Simulation summary

r2SCAN+rVV10 run on H-terminated Si(001)-(2×1) under +3.0% biaxial strain, neutral N atom on Si's site, lateral cell area of 2.51 nm² (remark: this method missed its lab check; includes a rearrangement of the surface) finished: segregation energy from the ninth to the top atomic layer, negative if favourable = -0.91 eV, ΔE_seg (L9 → L3, sub-dimer-row site), <0 favourable = -0.61 eV, energy of the atom in the fourth layer between the dimer rows relative to the ninth layer = 0.23 eV, E_seg, 9th → 4th layer, under a dimer row (negative if favorable) = -0.30 eV